r²SCAN ΔSCF gives an In atom (neighbours O at 2.07, 2.11, 2.20, 2.23 and 2.36 Å; H at 1.79 Å; nearest metal Ga at 2.92 Å; 1.79 Å from the defect) at interstitial H (charge -1; as H on metal; nearest metals In at 1.8 Å, Ga at 2.0 Å, Zn at 2.0 Å, Ga at 2.8 Å and Ga at 3.1 Å) in amorphous In-Ga-Zn oxide (In:Ga:Zn = 3:2:1) (remark: not checked against measurements; a learned potential made the glass; usually not the lowest form at this charge; without the cell's charged background, about 0.2 eV higher per unit of positive charge) a core-level In 3d binding-energy shift (relative to its element's mean in the defect-free film) of 0.04 eV.
r²SCAN ΔSCF gives an In atom (with a share of the trapped electrons; neighbours O at 2.15, 2.22, 2.30, 2.41 and 2.50 Å; nearest metal Ga at 2.80 Å; 1.76 Å from the defect) at an O vacancy holding one H (charge -1; as H on metal; the missing O was bonded to 1 In, 1 Ga and 1 Zn; nearest metals Ga at 1.5 Å, In at 1.8 Å, Zn at 2.1 Å, In at 3.6 Å and In at 3.6 Å) in amorphous InGaZnO_x (In/Ga/Zn molar ratio 2/1/1) (remark: not checked against measurements; a learned potential made the glass; it may ionize in a larger cell; metals trap two of the electrons, and in HSE06 such forms are almost never as stable as charge +1; without the cell's charged background, about 0.2 eV higher per unit of positive charge) a core-level In 3d binding-energy shift (relative to its element's mean in the defect-free film) of -0.71 eV.
HSE06 ΔSCF on r²SCAN geometries gives an In atom (with a share of the trapped electrons; neighbours O at 2.08, 2.15, 2.24, 2.41 and 2.48 Å; nearest metal Ga at 2.58 Å; 1.77 Å from the defect) at an O vacancy with one H 4.2 Å away (charge -1; as H on metal; the missing O was bonded to 1 In and 3 Zn; the metals nearest to the vacant site are Ga at 1.5 Å, In at 1.8 Å, Zn at 2.5 Å, Zn at 2.6 Å and Zn at 3.3 Å) in amorphous InGaZnO_x (In/Ga/Zn molar ratio 1/1/4) (remark: not checked against measurements; a learned potential made the glass; metals trap two of the electrons, and in HSE06 such forms are almost never as stable as charge +1; without the cell's charged background, about 0.2 eV higher per unit of positive charge) a core-level In 3d binding-energy shift (relative to its element's mean in the defect-free film) of -0.63 eV.
HSE06 ΔSCF gives an In atom (bonded to 5 O at 2.03 to 2.24 Å; 2.9 Å from the defect's centre; 2.5 Å into the amorphous In2O3 from the interface) at an O vacancy with added NH (charge +5; spin moment 1 μB; 1.3 Å into the amorphous In2O3 from the interface) in a stack of amorphous HfO<sub>2</sub> on an amorphous In<sub>2</sub>O<sub>3</sub> substrate (remark: atoms' shifts narrowly missed their lab check; one small model of the interface; the mean of any spin-split line; includes a wider rearrangement of the stack; atoms move off their sites; the passivant doesn't stay bonded at the defect) a core-level In 3d binding-energy shift (relative to the same atom without the defect) of 1.13 eV.
LAK ΔSCF on r²SCAN geometries gives the nearest metal to an H on metal at interstitial H (charge -1) in amorphous InGaZnO_x (In/Ga/Zn molar ratio 1/4/1) (remark: not checked against measurements; a learned potential made the glass; without the cell's charged background, about 0.2 eV higher per unit of positive charge; some sites include a lasting rearrangement of the glass; most sites probably have a lower form) a core-level In 3d binding-energy shift (relative to its element's mean in the defect-free film, mean over 6 sites where that is In) of -0.17 eV, a core-level In 3d binding-energy shift (relative to its element's mean in the defect-free film, lowest of 6 sites where that is In) of -0.52 eV, a core-level In 3d binding-energy shift (relative to its element's mean in the defect-free film, highest of 6 sites where that is In) of 0.16 eV, a core-level In 3d binding-energy shift (relative to its element's mean in the defect-free film, mean over the 3 sites where it's bonded to 4 O and 1 H) of -0.21 eV, a core-level In 3d binding-energy shift (relative to its element's mean in the defect-free film, mean over the 3 sites where it's bonded to 5 O and 1 H) of -0.13 eV and a core-level Zn 2p binding-energy shift (relative to its element's mean in the defect-free film, mean over 5 sites where that is Zn) of 0.00 eV.
LAK ΔSCF on r²SCAN geometries predicts that an In atom (with a share of the trapped electrons; neighbours O at 2.09, 2.12, 2.14 and 2.60 Å; nearest metal Ga at 2.54 Å; 3.17 Å from the defect) at interstitial H (charge -1; as a hydroxyl; nearest metals Ga at 2.5 Å, In at 2.7 Å, Ga at 3.1 Å, In at 3.2 Å and Ga at 3.2 Å) in non-crystalline In-Ga oxide of metal composition In:Ga = 1:2 (remark: not checked against measurements; a learned potential made the glass; the structure isn't a minimum in HSE06; metals trap two of the electrons, and in HSE06 such forms are almost never as stable as charge +1; includes a lasting rearrangement of the glass; without the cell's charged background, about 0.2 eV higher per unit of positive charge) has a core-level In 3d binding-energy shift (relative to its element's mean in the defect-free film) of -0.40 eV.
HSE06 ΔSCF on r²SCAN geometries gives an In atom (neighbours O at 2.05, 2.13, 2.21 and 2.33 Å; H at 1.79 Å; nearest metal In at 3.14 Å; 1.79 Å from the defect) at interstitial H (charge -1; as H on metal; nearest metals In at 1.8 Å, Ga at 2.1 Å, In at 2.7 Å, In at 2.9 Å and In at 3.3 Å) in non-crystalline In-Ga oxide of metal composition In:Ga = 3:1 (remark: not checked against measurements; a learned potential made the glass; usually not the lowest form at this charge; without the cell's charged background, about 0.2 eV higher per unit of positive charge) a core-level In 3d binding-energy shift (relative to its element's mean in the defect-free film) of -0.23 eV.
LAK ΔSCF on r²SCAN geometries predicts that an In atom (with a share of the trapped electrons; neighbours O at 2.16, 2.18, 2.18 and 2.21 Å; nearest metal In at 2.83 Å; 2.98 Å from the defect) at interstitial H (charge -1; as a hydroxyl; nearest metals In at 2.8 Å, In at 2.9 Å, Ga at 2.9 Å, In at 3.0 Å and In at 3.1 Å) in non-crystalline In-Ga oxide of metal composition In:Ga = 2:1 (remark: not checked against measurements; a learned potential made the glass; metals trap two of the electrons, and in HSE06 such forms are almost never as stable as charge +1; includes a lasting rearrangement of the glass; without the cell's charged background, about 0.2 eV higher per unit of positive charge) has a core-level In 3d binding-energy shift (relative to its element's mean in the defect-free film) of -0.19 eV.
LAK ΔSCF on r²SCAN geometries predicts that an In atom (with a share of the trapped electrons; neighbours O at 2.16, 2.22, 2.23 and 2.34 Å; nearest metal Zn at 2.61 Å; 1.88 Å from the defect) at an O vacancy with one H 3.6 Å away (charge -1; as H on metal; the missing O was bonded to 2 In and 1 Ga; the metals nearest to the vacant site are Zn at 1.5 Å, In at 1.9 Å, Zn at 2.1 Å, Zn at 2.6 Å and Ga at 3.0 Å) in a-InGaZnO<sub>4</sub> (cooling rate 270 K/ps) (remark: not checked against measurements; a learned potential made the glass; metals trap two of the electrons, and in HSE06 such forms are almost never as stable as charge +1; includes a lasting rearrangement of the glass; without the cell's charged background, about 0.2 eV higher per unit of positive charge) has a core-level In 3d binding-energy shift (relative to its element's mean in the defect-free film) of -0.10 eV.
LAK ΔSCF on r²SCAN geometries predicts that an In atom (neighbours O at 2.05, 2.07 and 2.18 Å; H at 1.86 and 1.88 Å; nearest metal In at 3.27 Å; 1.78 Å from the defect) at an O vacancy holding two H (charge 0; as two H on metals; the missing O was bonded to 3 In; nearest metals In at 1.8 Å, In at 2.2 Å, In at 2.3 Å, In at 3.1 Å and In at 3.3 Å) in non-crystalline In-Zn oxide of metal composition In:Zn = 5:1 (remark: not checked against measurements; a learned potential made the glass; includes a lasting rearrangement of the glass) has a core-level In 3d binding-energy shift (relative to its element's mean in the defect-free film) of -0.09 eV.
PBEsol ΔSCF on HSE06 geometries gives an In atom (bonded to 4 O at 2.11 to 2.19 Å and 1 S at 2.57 Å; bonded to the added S; 0.8 Å into the amorphous Al2O3 from the interface) at an O vacancy with added S (charge +2; 1.6 Å into the amorphous InGaZnO4 from the interface) in a stack of amorphous Al2O3 on amorphous InGaZnO4 (remark: atoms' shifts narrowly missed their lab check; one small model of the interface; the band offset between the layers probably has the wrong sign) a core-level In 3d binding-energy shift (relative to the mean line inside the amorphous InGaZnO4 without the defect) of 0.60 eV, an initial-state part of the In 3d shift (relative to the mean line inside the amorphous InGaZnO4 without the defect) of 0.61 eV and a final-state (screening) part of the In 3d shift (relative to the mean line inside the amorphous InGaZnO4 without the defect) of -0.01 eV.
LAK ΔSCF on r²SCAN geometries gives the metal atom (of those within 4 Å) whose 1s level changes most at an O vacancy (charge +2) in amorphous In-Ga-Zn oxide (In:Ga:Zn = 3:1:1) (remark: not checked against measurements; a learned potential made the glass; without the cell's charged background, about 0.2 eV higher per unit of positive charge; some sites aren't minima in HSE06; some sites include a lasting rearrangement of the glass) a core-level In 3d binding-energy shift (relative to its element's mean in the defect-free film, mean over 23 sites where that is In) of 0.49 eV, a core-level In 3d binding-energy shift (relative to its element's mean in the defect-free film, lowest of 23 sites where that is In) of 0.04 eV, a core-level In 3d binding-energy shift (relative to its element's mean in the defect-free film, highest of 23 sites where that is In) of 0.97 eV, a core-level In 3d binding-energy shift (relative to its element's mean in the defect-free film, mean over the 8 sites where it's bonded to 4 O) of 0.70 eV and a core-level In 3d binding-energy shift (relative to its element's mean in the defect-free film, mean over the 14 sites where it's bonded to 5 O) of 0.34 eV.
r²SCAN ΔSCF predicts that an In atom (with a share of the trapped electrons; neighbours O at 2.17, 2.21, 2.23 and 2.28 Å; nearest metal In at 2.85 Å; 1.71 Å from the defect) at an O vacancy (charge 0; the missing O was bonded to 3 In and 1 Ga; nearest metals In at 1.7 Å, In at 2.3 Å, Ga at 2.5 Å, Ga at 2.8 Å and In at 2.8 Å) in amorphous InGaZnO_x (In/Ga/Zn molar ratio 2/3/1) (remark: not checked against measurements; a learned potential made the glass) has a core-level In 3d binding-energy shift (relative to its element's mean in the defect-free film) of -0.44 eV.
HSE06 ΔSCF on r²SCAN geometries predicts that an In atom (with a share of the trapped electrons; neighbours O at 2.10, 2.19, 2.23 and 2.28 Å; nearest metal Ga at 2.62 Å; 4.56 Å from the defect) at interstitial H (charge -1; as a hydroxyl; nearest metals Ga at 2.5 Å, Ga at 2.5 Å, Ga at 2.6 Å, Ga at 2.6 Å and Ga at 3.0 Å) in amorphous In-Ga oxide (In:Ga = 1:5) (remark: not checked against measurements; a learned potential made the glass; metals trap two of the electrons, and in HSE06 such forms are almost never as stable as charge +1; without the cell's charged background, about 0.2 eV higher per unit of positive charge) has a core-level In 3d binding-energy shift (relative to its element's mean in the defect-free film) of -0.83 eV.
r²SCAN ΔSCF gives an In atom (neighbours O at 2.04, 2.15, 2.30, 2.34 and 2.39 Å; H at 1.85 Å; nearest metal Zn at 3.03 Å; 1.85 Å from the defect) at an O vacancy holding two H (charge 0; as two H on metals; the missing O was bonded to 2 In and 1 Zn; nearest metals Zn at 2.0 Å, In at 2.1 Å, Zn at 2.9 Å, In at 3.1 Å and Zn at 3.4 Å) in amorphous InGaZnO_x (In/Ga/Zn molar ratio 2/1/2) (remark: not checked against measurements; a learned potential made the glass; includes a lasting rearrangement of the glass) a core-level In 3d binding-energy shift (relative to its element's mean in the defect-free film) of 0.00 eV.
LAK ΔSCF on r²SCAN geometries gives an In atom (neighbours O at 2.13, 2.15, 2.17, 2.19, 2.20 and 2.27 Å; nearest metal Zn at 3.03 Å) in amorphous In-Zn oxide (In:Zn = 1:3) (defect-free, quenched sample 6) (remark: not checked against measurements; a learned potential made the glass) a core-level In 3d binding-energy shift (relative to its element's mean in the defect-free film) of -0.28 eV.
HSE06 ΔSCF on r²SCAN geometries gives an In atom (neighbours O at 2.05, 2.10, 2.18, 2.25 and 2.30 Å; nearest metal Ga at 3.29 Å; 3.49 Å from the defect) at an O vacancy (charge +2; the missing O was bonded to 3 Ga; nearest metals Ga at 2.2 Å, Ga at 2.2 Å, Ga at 2.8 Å, Ga at 2.9 Å and Ga at 3.5 Å) in non-crystalline In-Ga oxide of metal composition In:Ga = 1:1 (remark: not checked against measurements; a learned potential made the glass; without the cell's charged background, about 0.2 eV higher per unit of positive charge) a core-level In 3d binding-energy shift (relative to its element's mean in the defect-free film) of 0.50 eV.
HSE06 ΔSCF on r²SCAN geometries predicts that an In atom (with a share of the trapped electrons; neighbours O at 2.15, 2.23, 2.25 and 2.37 Å; nearest metal In at 3.02 Å; 3.83 Å from the defect) at interstitial H (charge -1; as a hydroxyl; nearest metals In at 2.6 Å, In at 2.8 Å, In at 2.8 Å, In at 2.8 Å and In at 3.2 Å) in amorphous In-Zn oxide (In:Zn = 2:1) (remark: not checked against measurements; a learned potential made the glass; it may ionize in a larger cell; metals trap two of the electrons, and in HSE06 such forms are almost never as stable as charge +1; includes a lasting rearrangement of the glass; without the cell's charged background, about 0.2 eV higher per unit of positive charge) has a core-level In 3d binding-energy shift (relative to its element's mean in the defect-free film) of -0.10 eV.
r²SCAN ΔSCF gives a random atom in amorphous InGaZnO_x (In/Ga/Zn molar ratio 5/1/3) (without defects) (remark: not checked against measurements; a learned potential made the glass) a core-level In 3d binding-energy shift (relative to its element's mean in the defect-free film, highest of 12 sites) of 0.41 eV, a scatter (1σ) of the core-level In 3d binding-energy shift (over 12 sites) of 0.21 eV, a core-level In 3d binding-energy shift (relative to its element's mean in the defect-free film, mean over the 7 sites where it's bonded to 5 O) of -0.03 eV, a core-level In 3d binding-energy shift (relative to its element's mean in the defect-free film, mean over the 5 sites where it's bonded to 6 O) of -0.09 eV, a core-level O 1s binding-energy shift (relative to its element's mean in the defect-free film, mean over 48 sites) of -0.04 eV and a core-level O 1s binding-energy shift (relative to its element's mean in the defect-free film, lowest of 48 sites) of -0.88 eV.
HSE06 ΔSCF on r²SCAN geometries gives an In atom (with a share of the trapped electrons; neighbours O at 2.06, 2.24 and 2.30 Å; nearest metal In at 2.91 Å; 1.34 Å from the defect) at an O vacancy (charge 0; the missing O was bonded to 2 In and 1 Ga; nearest metals In at 1.3 Å, In at 1.8 Å, Ga at 2.9 Å, Zn at 3.3 Å and Zn at 3.5 Å) in amorphous In-Ga-Zn oxide (In:Ga:Zn = 1:3:2) (remark: not checked against measurements; a learned potential made the glass) a core-level In 3d binding-energy shift (relative to its element's mean in the defect-free film) of -0.26 eV.
r²SCAN ΔSCF gives an In atom (with a share of the trapped electrons; neighbours O at 2.13, 2.29, 2.34, 2.56 and 2.57 Å; nearest metal Zn at 2.61 Å; 2.85 Å from the defect) at interstitial H (charge -1; as a hydroxyl; nearest metals Zn at 2.5 Å, Zn at 2.6 Å, Zn at 2.6 Å, Ga at 2.7 Å and In at 2.7 Å) in amorphous In-Ga-Zn oxide (In:Ga:Zn = 2:1:3) (remark: not checked against measurements; a learned potential made the glass; it may ionize in a larger cell; metals trap two of the electrons, and in HSE06 such forms are almost never as stable as charge +1; without the cell's charged background, about 0.2 eV higher per unit of positive charge) a core-level In 3d binding-energy shift (relative to its element's mean in the defect-free film) of -0.56 eV.
LAK ΔSCF on r²SCAN geometries predicts that an In atom (with a share of the trapped electrons; neighbours O at 2.09, 2.10 and 2.18 Å; nearest metal In at 2.96 Å; 3.32 Å from the defect) at interstitial H (charge -1; as a hydroxyl; nearest metals Zn at 2.6 Å, Zn at 2.6 Å, In at 2.7 Å, In at 2.7 Å and Zn at 3.0 Å) in amorphous In-Zn oxide (In:Zn = 1:1) (remark: not checked against measurements; a learned potential made the glass; it may ionize in a larger cell; metals trap two of the electrons, and in HSE06 such forms are almost never as stable as charge +1; includes a lasting rearrangement of the glass; without the cell's charged background, about 0.2 eV higher per unit of positive charge) has a core-level In 3d binding-energy shift (relative to its element's mean in the defect-free film) of -0.64 eV.
PBEsol ΔSCF on HSE06 geometries predicts that an In atom (bonded to 4 O at 2.05 to 2.07 Å; 3.0 Å from the defect's centre; 5.4 Å into the amorphous InGa3Zn2O8 from the other interface) at an O vacancy with added 2 H (charge +4; 6.2 Å into the amorphous InGa3Zn2O8 from the interface) in a stack of amorphous HfO<sub>2</sub> on an amorphous InGa<sub>3</sub>Zn<sub>2</sub>O<sub>8</sub> substrate (remark: atoms' shifts narrowly missed their lab check; one small model of the interface; includes a wider rearrangement of the stack; atoms move off their sites; the passivant doesn't stay bonded at the defect) has a core-level In 3d binding-energy shift (relative to the same atom without the defect) of 0.71 eV, an initial-state part of the In 3d shift (relative to the same atom without the defect) of 0.75 eV and a final-state (screening) part of the In 3d shift (relative to the same atom without the defect) of -0.04 eV.
LAK ΔSCF on r²SCAN geometries gives an In atom (with a share of the trapped electrons; neighbours O at 2.19 and 2.26 Å; nearest metal Zn at 2.93 Å; 2.32 Å from the defect) at an O vacancy holding one H (charge -1; as H on metal; the missing O was bonded to 1 In and 2 Zn; nearest metals Zn at 1.7 Å, Zn at 1.9 Å, In at 2.3 Å, Ga at 3.3 Å and Ga at 3.7 Å) in amorphous InGaZnO_x (In/Ga/Zn molar ratio 1/2/1) (remark: not checked against measurements; a learned potential made the glass; metals trap two of the electrons, and in HSE06 such forms are almost never as stable as charge +1; without the cell's charged background, about 0.2 eV higher per unit of positive charge) a core-level In 3d binding-energy shift (relative to its element's mean in the defect-free film) of 0.03 eV.